First-principles data

perovskite SrTiO₃ with 1 Al substituting for Ti and 1 H interstitial per 8 formula units, zero-stress geometry in P1, lowest-energy atomic arrangement found, axes chosen so that apc ≤ bpc ≤ cpc; PBEsol on r2SCAN+rVV10 geometries (remark: this method missed its lab check); optical permittivity along a 5.80; optical permittivity along b 5.67; optical permittivity along c 5.88
wz-AlN:Sr,Ti with 4.17% Sr and 4.17% Ti as percentages of all cation sites, zero pressure, one Al₄₄Sr₂Ti₂N₄₈ SQS, single-domain state; LDA (remark: not checked against measurements); elastic constant C11 352 GPa; elastic constant C12 143 GPa; elastic constant C13 118 GPa; elastic constant C33 321 GPa; elastic constant C44 103 GPa
CsCl-type YIn, r2SCAN-relaxed structure; HSE06 + Boltzmann transport with a constant mean free path (remark: the same calculation in r2SCAN missed its lab check); ordinary weak-field Hall coefficient at 295 K (negative if electron-like) -5.92 ×10⁻¹⁰ m³/C
N/Ni(111) adlayer system with atomic N, lateral cell area: 0.85 nm²; optB88-vdW//rev-vdW-DF2 (remark: not checked against measurements; at best metastable in rev-vdW-DF2; lies above a mixture of thinner and denser layers in rev-vdW-DF2); mean formation energy per adsorbate (16.5 per nm², against N2(g)) 1.12 eV
low-density amorphous InGaZnO₄ (5.53 g/cm³), O atom (bonded to 2 Ga and 1 Zn; 2.62 Å from the defect) at interstitial H (charge -1; as H on metal; nearest metals Ga at 1.7 Å, Ga at 2.0 Å, Zn at 2.9 Å, Ga at 2.9 Å and Ga at 3.4 Å); r²SCAN (remark: not checked against measurements; a learned potential made the glass; usually not the lowest form at this charge; includes a lasting rearrangement of the glass; without the cell's charged background, about 0.2 eV higher per unit of positive charge; with the core hole its sign may differ); initial-state O 1s binding-energy shift (relative to its element's mean in the defect-free film) 0.04 eV; initial-state O 1s binding-energy shift (relative to the same atom without the defect) -0.33 eV
the gas-phase dissociation Zn(SH)⁺ → Zn + SH⁺; ωB97M-V//ωB97X-D3(BJ) (remark: not checked against measurements); dissociation energy at 0 K 3.48 eV
C in the Σ5 (001) twist grain boundary of BCC Mo, area per solute atom of 0.99 nm²; PBEsol (remark: only its sign in r2SCAN was checked against measurements); Rice-Wang change in the work of separation per solute atom (negative if embrittling) (solute at its most stable site on either fracture surface) 0.07 eV
pristine Pt(111), ordered monolayer of the thiol C8H18S (R-SH → RS* + ½ H2, R = octyl); rev-vdW-DF2 (remark: not checked against measurements; a small difference, which magnifies errors); reaction energy per added molecule (on going from 3.75 to 4.28 per nm², negative if favourable) -1.5 eV; reaction energy per added molecule (on going from 4.28 to 5.00 per nm², negative if favourable) -1.2 eV
a-InZnO (In:Zn = 1:1), O atom (bonded to 3 In; 2.42 Å from the defect) at an O vacancy holding two H (charge 0; as two H on metals; the missing O was bonded to 4 In; nearest metals In at 2.1 Å, In at 2.2 Å, In at 2.2 Å, In at 2.3 Å and Zn at 3.5 Å); r²SCAN (remark: such values missed their lab check; a learned potential made the glass); quadrupole coupling C_Q of ¹⁷O 5.60 MHz; field-gradient asymmetry η 0.64
reaction [Sr(H₂O)₉]²⁺ + C₂H₄NO₂⁻ ⇌ [Sr(C₂H₄NO₂)(H₂O)₇]⁺ + 2 H₂O in aqueous solution, ligand, in any protonation state: glycinate; PBE0-D3(BJ)/SMD//B3LYP-D4 with 12 explicit outer waters (remark: the same calculation in ωB97M-V/SMD missed its lab check; the method's mean absolute error on like measurements is 2.2 log units); log10 of the binding constant at 25 °C -1.8
intermediate species in the vapor-phase ligand exchange of NbCl₅ with AlH(CH₃)₂ producing NbHCl₄ and Al(CH₃)₂Cl, singlet state, old and new bonds both present; PW6B95-D3(BJ)//ωB97X-D3(BJ) (remark: not checked against measurements); enthalpy at 298 K relative to the separated reactants -142.4 kJ/mol
amorphous SiO2 with 4.1 OH per nm², reaction O-H* + RuCp2 → O-Ru(C5H5)* + CpH (RuCp2 = bis(cyclopentadienyl)ruthenium), 1.45 nm² cell, gas at 10 Pa; transition-state theory on rev-vdW-DF2//r2SCAN+rVV10 (remark: this method missed its lab check on sticking probabilities; one patch of a glass that a learned potential made; the reference surface relaxed to a lower form; the slab has a lower form); log10 of the reaction probability per collision (250 °C) -14.6
two-atom system of uncharged Ca and Zr in free space, lowest-lying state found, rV(r)/(Z_1Z_2) in atomic units; scalar-relativistic r2SCAN (remark: not checked against measurements); screening function (0.6 Å apart) 0.0432; screening function (0.7 Å apart) 0.0310; screening function (0.8 Å apart) 0.0222; screening function (0.9 Å apart) 0.0157
L21 AgAuZn₂, r2SCAN-relaxed structure; PBEsol + Boltzmann transport with a constant mean free path (remark: the same calculation in r2SCAN missed its lab check); ordinary weak-field Hall coefficient at 295 K (negative if electron-like) 0.507 ×10⁻¹⁰ m³/C
4H-carborundum, Ni(Si) center, 4H polytype, charge +1, spin 1/2, on the hexagonal site of Si, about Cs symmetry, nucleus: Si with 4 C at 1.87 to 1.89 Å, 3.13 Å from the atom with the most spin, mean of 2 alike; HSE06 (remark: the isotropic part lacks core polarization); principal ²⁹Si hyperfine value (smallest in size) -11.4 MHz; principal ²⁹Si hyperfine value (middle in size) -11.5 MHz; principal ²⁹Si hyperfine value (largest in size) -17.8 MHz
CHC(CH)N* dissociation to CHCCH* + N* over Si-precovered, Si-terminated CoSi₂(111) (16.1 adatoms/nm²), lateral cell area: 1.12 nm²; optB88-vdW//rev-vdW-DF2 (remark: the same calculation in rev-vdW-DF2 missed its lab check on clean surfaces' barriers); activation barrier from the adsorbed reactant 0.90 eV; energy of the transition state less that on the clean surface, both relative to the gas 0.52 eV
Ru (P63/mmc), Ti on Ru's site at the coherent twin boundary on (10-11); r²SCAN; Bader charge of Ti (on the tighter site in the fault plane) 1.42 e; distance from Ti to its nearest atom (on the tighter site in the fault plane) 2.517 Å; Bader charge of Ti (far from the fault) 1.45 e; distance from Ti to its nearest atom (far from the fault) 2.662 Å; relaxation volume (far from the fault) 1.9 Å³
LaNiSn (Pnma), r2SCAN structure, axes b < c < a; LAK; ballistic conductance per area (across the (001) plane) 0.253 ×10¹⁵ S/m²; ballistic conductance per area (across the (100) plane) 0.351 ×10¹⁵ S/m²; ballistic conductance per area (across the (010) plane) 0.350 ×10¹⁵ S/m²; ballistic conductance per area (across the (110) plane) 0.340 ×10¹⁵ S/m²; ballistic conductance per area (across the (101) plane) 0.313 ×10¹⁵ S/m²; ballistic conductance per area (across the (011) plane) 0.317 ×10¹⁵ S/m²
the hcp Ru(0001) / CrB-type HfAl(001) junction, listed from the bottom up, matched at 8:3 surface cells, strained by up to 2%, close-packed rows parallel; RPBE (remark: the same calculation in r2SCAN missed its lab check; an idealized interface); work of adhesion (between the lower Ru and the upper HfAl) 3.63 J/m²
the reaction Ta(NH3)I5* → Ta(NH3)I4* + I* on N-terminated ε-TaN(10-11); r2SCAN+rVV10//rev-vdW-DF2 (remark: this method puts whole depositions too far uphill); reaction energy (each species adsorbed separately) -3.41 eV
F-covered amorphous Al₂O₃ (7.2 F atoms/nm²), ligand transfer F* + AlCl(CH3)2 → Cl* + AlF(CH3)2, which hands Cl to a top Al atom (originally bonded to 2 O and 2 F), A = 1.11 nm² per surface cell; transition-state theory on r2SCAN+rVV10 (remark: this method missed its lab check on barriers; a higher saddle may lie on the way; one patch of a glass that a learned potential made; the products lie above the transition state; the surface is metastable, as it has a lower form); log10 of the rate constant of crossing the barrier in s⁻¹ (from the adsorbed state, 150 °C) 3.3; log10 of the rate constant of crossing the barrier in s⁻¹ (from the adsorbed state, 250 °C) 5.1; log10 of the rate constant of crossing the barrier in s⁻¹ (from the adsorbed state, 350 °C) 6.4
perovskite cell of 4 SrTiO₃ units with 1 of its titanium atoms replaced by hafnium, P1 film, (001) orientation, epitaxially clamped to SrRuO₃; LDA (remark: not checked against measurements; functionals give different space groups; for one orientation of the dopants); strain energy relative to the stress-free cell 1.4 meV per formula unit; mean in-plane stress (positive if tensile) -1.1 GPa; imposed biaxial strain (positive if tensile) -0.99 %
adsorbed H₂ on the Mo–Si-terminated t-MoSi₂(110) surface (t = tetragonal); r2SCAN+rVV10//rev-vdW-DF2 (remark: the same calculation in rev-vdW-DF2 missed its lab check on binding energies); harmonic free energy of adsorption at 10 Pa (200 °C) 0.28 eV; harmonic free energy of adsorption at 10 Pa (300 °C) 0.47 eV; harmonic free energy of adsorption at 10 Pa (400 °C) 0.67 eV
Si (Fd-3m), Pt on Si's site at the Lomer edge dislocation, Burgers vector 1/2⟨110⟩, line along ⟨110⟩, glide plane (001), core structure: 5/7 ring, one defect per 15.4 Å of line; r²SCAN (remark: not checked against measurements; the crystal between the cell's cores is strongly sheared); transition level above the bulk valence band (+1/0, in the bulk) 0.25 eV; transition level above the bulk valence band (0/-1, in the bulk) 0.66 eV